compound, symmetry, method, remark, calculated smallest direct gap [eV]
ordered In₀.₇₅Ga₀.₂₅P₀.₅As₀.₅, Pmm2, r2SCAN meta-GGA, -, 0.602
GeSb₂S₄, R3m, HSE06 hybrid DFT, "doubtful: the step to a band edge, which was taken from another method's bands, may not hold here", 0.276